When an inhibitor layer of hexamethyldisilazane (bound by SiMe3(NHSiMe3) → Si2C6H18N* + ½ H2) on bare Cu(111) (1.48 nm² cell) is calculated with optB88-vdW//r2SCAN+rVV10 (remark: r2SCAN+rVV10 missed its lab check on layers' densities and losses; this layer may not form), the reaction energy per added molecule from 0 to 0.7 per nm² is 0.06 eV, the reaction energy per added molecule from 0.7 to 1.3 per nm² is -0.29 eV and the reaction energy per added molecule from 1.3 to 2 per nm² is -0.06 eV.
We ran rev-vdW-DF2 on an ordered monolayer of the carboxylic acid C11H5F17O2 (R-COOH → RCOO* + ½ H2, R = 1H,1H,2H,2H-perfluorodecyl) on bare W(110) (remark: not checked against measurements; a small difference, which magnifies errors; at one density or more, a carboxylate has bent over, and binds through its carbon too) and found that its reaction energy per additional molecule as coverage goes from 2.83 to 3.54 nm⁻² (negative if favourable) is -3.1 eV.
We ran r2SCAN+rVV10 on rev-vdW-DF2 geometries on an ordered monolayer of the sulfonic acid C6H6O3S (R-SO3H → RSO3* + H*, R = phenyl, H* on a surface anion) on bare α-Al2O3(0001) (remark: not checked against measurements; a small difference, which magnifies errors; at one density or more, includes a rearrangement of the surface) and found that its reaction energy per additional molecule as coverage goes from 3.41 to 5.11 nm⁻² (negative if favourable) is -2.4 eV.